Computed values

BaCr5Fe3 (space group P-3m1) was studied in DFT-r2SCAN, where its volume per atom equals 17.5 Å³/atom.